r2SCAN+rVV10 run on HgIn4Te3 (space group I4/mcm) finished: shear modulus = 15 GPa, Young's modulus = 39 GPa
r2SCAN+rVV10 run on GaAlSbAs (space group R3m) finished: volume = 25.8 Å³ per atom
r2SCAN run on Ba₄SrHf₅O₁₅ (space group R3̄m) finished: density = 8.13 g/cm³, energy above competing phases = 9 meV/atom, cohesive energy = 7.02 eV/atom
r2SCAN+rVV10 run on ThNbC₂ (space group Pnma), (102) slab finished: surface energy = 2.13 J/m²
an independent-particle absorption spectrum (r2SCAN, shifted to HSE06's gap) run on Th3N4 (space group R-3m) finished: calculated height of the onset of absorption above the band gap = 0.74 eV, birefringence at 589 nm = 0.094, refractive index at 589 nm = 2.88
optB86b-vdW run on YSb₃Te₆ (space group R3m) finished: formation energy = -0.44 eV per atom
r2SCAN run on Cr3Si-type V₃As finished: formation energy = -0.52 eV per atom
r2SCAN run on AgZn₂InS₄ (space group I4̄), temperature: 300 finished: lattice thermal conductivity along c at 300 K by the Boltzmann equation in r2SCAN = 3.54 W/(m K)
Boltzmann equation in r2SCAN+rVV10 run on CdMnGa4S8 (space group P-4) finished: share of the lattice thermal conductivity that is tunnelling between modes at 300 K by the Boltzmann equation in r2SCAN = 1.00 %, mean width of the phonons, as a share of their frequency, at 300 K by the Boltzmann equation in r2SCAN = 1.00 %
HSE06 run on kesterite copper zinc germanium sulfide finished: birefringence at 248 nm on HSE06's bands = 0.046, refractive index at 248 nm on HSE06's bands = 2.89
r2SCAN+rVV10 run on lithium zinc thiophosphate (space group I4̄) finished: lattice thermal conductivity along a at 300 K by the Boltzmann equation in r2SCAN = 4.38 W/(m K), lattice thermal conductivity along b at 300 K by the Boltzmann equation in r2SCAN = 4.38 W/(m K), lattice thermal conductivity along c at 300 K by the Boltzmann equation in r2SCAN = 5.74 W/(m K), free path beyond which half of the heat is carried at 300 K by the Boltzmann equation in r2SCAN = 49.2 nm, mean lattice thermal conductivity with one isotope of each element at 300 K by the Boltzmann equation in r2SCAN = 4.89 W/(m K), share of the heat-carrying phonons' scattering that is by four-phonon collisions at 300 K by the Boltzmann equation in r2SCAN = 13.0 %
r2SCAN run on Zr₅CrSb₂ (space group I4/mcm) finished: formation energy = -0.54 eV per atom
r2SCAN run on pyrochlore bismuth ruthenate finished: largest atomic moment = 0.97 μB, magnetisation = 0.00 T, size of the spin polarisation at Fermi level = 0.00 %, lead of parallel spins over the best other order = -79 meV per magnetic atom
r2SCAN, with independent particles run on Sc2GeS (space group I41/amd) finished: film's extinction coefficient k at 193 nm = 1.61, film's refractive index n at 193 nm = 1.81
isotropic Eliashberg theory in r2SCAN run on ZrCu₄Si₂ (space group P4₂/mnm) finished: superconducting temperature by isotropic Eliashberg theory = 0.0 K
r2SCAN run on Ti₄Ni₃Ga (space group R3̄m) (remark: the magnetic order is undecided) finished: magnetic moment = 0.00 μB per atom
r2SCAN+rVV10 run on Nd₅CuBi₃ (space group P6₃/mcm), (112̄0) slab finished: surface energy = 1.06 J/m²
r2SCAN+U run on Sr₂Co(SeO₃)₃ (space group P1̄) finished: formation energy = -1.81 eV per atom
r2SCAN, for one domain at 0 K run on GaAlSb₂ (space group P4̄m2) finished: size of the longitudinal piezoelectric coefficient d along c = 0.0 pC/N
r2SCAN+rVV10 run on MgZnS2 (space group P-4m2) (remark: without LO-TO splitting) finished: highest zone-center phonon = 356 cm⁻¹
BSE on r2SCAN run on zinc azide (space group P2₁/c) finished: linear dichroism of the N K edge = 6.84 Mb, depth of the N K edge's first peak under the conduction band by the Bethe-Salpeter equation = 3.1 eV
AMSET without the carriers' screening of phonons (r2SCAN's bands fitted to HSE06's, with spin-orbit coupling) run on Ga4SbAs3 (space group P-43m) finished: mobility with 10¹⁹ electrons per cm³ at 600 K by AMSET = 697 cm²/(V s)
r2SCAN+rVV10 run on Er2CTe (space group R-3m) finished: bulk modulus = 100 GPa
r2SCAN run on Sr₂PtZn₃ (space group Fmmm) finished: redness a* less yellowness b* = -15